Compound; Space group; Case; Theory; Coherence fraction κ_C/κ_L at 600 K (MLIP, BTE) [%]; Four-phonon scattering rate normalized to the total rate for heat-carrying phonons at 600 K (BTE with MLP force constants) [%]; Phonon mean free path at which the normalized cumulative κ_L reaches 0.5 (BTE with an MLFF, T = 600 K) [nm]; a-axis lattice thermal conductivity at 600 K (BTE, machine-learned potential) [W/mK]; Lattice thermal conductivity κ_b at 600 K from BTE calculations with an ML potential [W/mK]; c-axis κ_lat at 600 K from Boltzmann transport with a machine-learned force field [W/mK]
Sn2Ge; P43212; temperature: 600; Boltzmann equation in PET-MAD, on a structure that the potential relaxed and DFT didn't; 3.96; 18.6; 102.5; 2.72; 2.72; 1.86
rhombohedral LaAlO3; R-3c; temperature: 600; Boltzmann equation in PET-MAD, on a structure that the potential relaxed and DFT didn't; 16.00; 13.0; 2.1; 6.18; 6.18; 6.90
LaVO4; I41/a; temperature: 600; Boltzmann equation in PET-MAD, on a structure that the potential relaxed and DFT didn't; 18.65; 10.0; 8.5; 2.89; 2.89; 2.08